r²SCAN predicts that La2HgO4 in P-3m1 has a magnetic moment of 0.0 μB per atom.